Within r²SCAN+rVV10, C20H28N4NiO14 (P-1) is found to have an electrons per atom (filled shells, C 2p) of 2.5, a band centre from the valence band top (filled shells, C 2p) of -5.61 eV, an electrons per atom (filled shells, O 2p) of 4.9 and a band centre from the valence band top (filled shells, O 2p) of -4.09 eV. Within r²SCAN, tetragonal intermetallic FePd2Pt6 (P42/mnm, #136) is found to have an electrons per atom (filled shells, Fe 3d) of 6.3, a band centre from the Fermi level (filled shells, Fe 3d) of -4.13 eV, an electrons per atom (filled shells, Pd 4d) of 9.2, a band centre from the Fermi level (filled shells, Pd 4d) of -3.10 eV, an electrons per atom (filled shells, Pt 5d) of 9.0 and a band centre from the Fermi level (filled shells, Pt 5d) of -3.35 eV. Within r²SCAN, cubic intermetallic ScIrPdAl (F-43m, #216) is found to have an electrons per atom (filled shells, Al 3p) of 2.3 and a band centre from the Fermi level (filled shells, Al 3p) of -3.80 eV. Within r²SCAN+rVV10, orthorhombic CaZnSb2 (calcium zinc antimonide) (Pnma, #62) is found to have an electrons per atom (filled shells, Zn 3d) of 10, a band centre from the Fermi level (filled shells, Zn 3d) of -8.03 eV, an electrons per atom (filled shells, Sb 5s) of 1.8, a band centre from the Fermi level (filled shells, Sb 5s) of -9.46 eV, an electrons per atom (filled shells, Sb 5p) of 4.2 and a band centre from the Fermi level (filled shells, Sb 5p) of -2.87 eV. Within r²SCAN, monoclinic intermetallic LaAgZn (C2/m, #12) is found to have an electrons per atom (filled shells, La 5d) of 2.6, a band centre from the Fermi level (filled shells, La 5d) of -1.90 eV, an electrons per atom (filled shells, La 4f) of 0.2, a band centre from the Fermi level (filled shells, La 4f) of -1.39 eV, an electrons per atom (filled shells, Ag 4d) of 9.7 and a band centre from the Fermi level (filled shells, Ag 4d) of -5.15 eV. Within r²SCAN+rVV10, orthorhombic intermetallic AuSn2Bi (Cmcm, #63) is found to have an electrons per atom (filled shells, Au 5d) of 9.6, a band centre from the Fermi level (filled shells, Au 5d) of -5.27 eV, an electrons per atom (filled shells, Sn 5s) of 1.6, a band centre from the Fermi level (filled shells, Sn 5s) of -7.09 eV, an electrons per atom (filled shells, Sn 5p) of 2.5 and a band centre from the Fermi level (filled shells, Sn 5p) of -3.46 eV. NaBaLaH6 (P3) was studied in r²SCAN, where its electrons per atom (filled shells, Ba 5p) equals 6.0, its band centre from the valence band top (filled shells, Ba 5p) equals -11.31 eV, its electrons per atom (filled shells, La 5d) equals 2.0, its band centre from the valence band top (filled shells, La 5d) equals -1.17 eV, its electrons per atom (filled shells, La 4f) equals 0.1 and its band centre from the valence band top (filled shells, La 4f) equals -0.85 eV. orthorhombic Y3ScS6 (yttrium scandium sulfide) (Pnnm, #58) was studied in r²SCAN, where its electrons per atom (filled shells, Y 4d) equals 1.8, its electrons per atom (filled shells, Sc 3d) equals 1.6, its electrons per atom (filled shells, S 3p) equals 4.8 and its band centre from the valence band top (filled shells, S 3p) equals -2.48 eV.